DD-PBE0 on HSE06 geometries run on hafnium zirconium oxide HfZrO4 (space group No. 7), La_Hf–Sc_Hf pair, polar orthorhombic phase, Hf and Zr in alternate (001) planes, charge -1, spin 1/2, about C1 symmetry, nucleus: Sc with 7 O at 2.06 to 2.31 Å, part of the defect, 2.1 Å from the atom with the most spin (remark: transition-metal guests' couplings missed their lab check; this charge is never the stable one) finished: isotropic component of the ⁴⁵Sc hyperfine interaction = -17.2 MHz, axial ⁴⁵Sc HFC parameter b (A∥ = A_iso + 2b) = 1.07 MHz
r²SCAN on HSE06 geometries run on beta-Ga2O3 (space group C2/m), Li on Ga's site, charge -1, spin 1/2, on the Ga site with 4 O at a mean 1.84 Å, about Cs symmetry, nucleus: O with 2 Ga at 1.78 to 1.84 Å and 1 Li at 1.83 Å, 2.94 Å from the atom with the most spin, mean of 2 alike (remark: in a test radical the isotropic part was over 25% off the all-electron value) finished: isotropic ¹⁷O hyperfine constant A_iso = -7.09 MHz, ¹⁷O anisotropic hfi parameter (A∥ − a)/2 = -8.22 MHz
DFT-r2SCAN run on ZnSe (F-43m) with Ga replacing 1.56% of the Zn atoms (3.4×10²⁰ cm⁻³), periodic dopants in charge state q = 0, undoped lattice parameters from r2SCAN (remark: the same calculation in HSE06 missed its lab check) finished: SOC-induced change in the optical effective mass (undoped host, rigid-band approximation, same electron concentration) = 0.0 %
r²SCAN-D4/SMD//B3LYP-D4 run on aqueous cleavage of the Si-Ge bond of SiH2-Ge on an edge of a ten-atom cage cut from silicon and capped with H, as on a (100) face, with Si elsewhere (a cluster model of SiGe) by OH⁻, 3 additional explicit water molecules, 1 M etchant, direct pathway without adduct formation (remark: this method missed its lab check; the change with temperature is unreliable; ωB97M-V's barriers for Ge and SiGe are far above those from measured etch rates) finished: per-bond log10 TST rate (rate in s⁻¹) for 1 M etchant at T = 80 °C = 4.2
r²SCAN+rVV10 run on GaN(10-10) carrying 4.1 × 10¹⁴ HCl cm⁻² on a termination of one OH per top Ga and one H per top N, 0.99 nm² surface cell (remark: a rebuilt layer, which a real surface needn't reach; from a provisional projection) finished: back-bond strength as mean ICOHP before modification, N–Ga bonds that stay intact at surface N bonding to 1 added H = -5.72 eV, bond-averaged ICOHP for intact back bonds from surface N with 1 added H to neighboring Ga, after modification = -5.62 eV
r²SCAN+rVV10//rev-vdW-DF2 run on NiCl2* + B* → NiCl* + BCl* on Ni(111) (remark: this method puts whole depositions too far uphill) finished: ΔE_rxn (species adsorbed separately) = -0.13 eV
DFT-r2SCAN run on alpha-quartz SiO2 (space group P3221), Mg on Si's site next to S on O's site, in its lowest form at each charge (remark: the supercell may bias an open shell's anisotropy; not checked against measurements) finished: dΔE_f/dε for (001) in-plane biaxial strain (positive in tension), q = -1, εF = 0 at the VBM = -139 meV/%, strain derivative of the defect formation energy for uniaxial stress along [100] (tensile strain positive), charge state -1, EF at the VBM, minimum over defect orientations = -100 meV/%, max. dE_f/dε over orientations (uniaxial stress ∥ [100], tensile ε > 0, q = -1, EF = E_VBM) = 11 meV/%
RPBE//r²SCAN+rVV10 run on clean As-terminated Si(001)-(2×1), reaction S (adatom) + As (top layer) → S (top layer) + As (adatom) (incorporation of an adatom), 2.36 nm² surface cell (remark: not checked against measurements; includes a rearrangement of the surface) finished: incorporation energy (negative if favourable) = 0.55 eV